Calculations on Zr4TaZn3 (P4/mmm, #123) with DFT-r2SCAN yield a density of states at the Fermi energy of 0.68 per eV per atom. With DFT-r2SCAN, we obtain for LaRh3B2 (P6/mmm, #191) a La 5d orbital occupancy per atom of 2.1, a La 5d-band center vs. EF (occupied states) of -3.23 eV, a La 4f orbital occupancy per atom of 0.3, a La 4f-band center vs. EF (occupied states) of -2.30 eV, a Rh 4d orbital occupancy per atom of 8.1 and a Rh 4d-band center vs. EF (occupied states) of -3.21 eV. With r²SCAN+rVV10, we obtain for La4Sb2AsTe (P2/m, #10) an average La Bader charge of 1.60 e, an average Sb Bader charge of -1.64 e, an average As Bader charge of -1.75 e and an average Te Bader charge of -1.36 e. Calculations on GdZrAu2Ga2 (P-6m2) with DFT-r2SCAN yield an average volume per atom of 19.8 Å3/atom. With DFT-r2SCAN, we obtain for Ta2Nb2Ru (I4/mmm) a volume-normalised absorption cross-section of a small spherical particle in water over 400–700 nm of 12 μm²/μm³ and a volume-normalised absorption cross-section of a small spherical particle in water over 700–1350 nm of 3.3 μm²/μm³. With DFT-r2SCAN, we obtain for the 193Ir Mössbauer spectrum of RhIr5Ga6 (Cmmm) a mean isomer shift δ with respect to metallic iridium of -1.27 mm/s. Calculations on Sc4Rh3Al16 (P4/mmm, #123) with DFT-r2SCAN yield a formation energy per atom of -0.65 eV/atom. Calculations on ordered K0.5Na0.5GaI2 (P2/m, #10) with r²SCAN+rVV10 yield a K 3p orbital occupancy per atom of 6.0, a band center ε_3p − E_VBM of occupied K states of -13.29 eV, a Ga 4s orbital occupancy per atom of 2.0, a band center ε_4s − E_VBM of occupied Ga states of -3.39 eV, a Ga 4p orbital occupancy per atom of 1.0 and an I 5p orbital occupancy per atom of 5.4.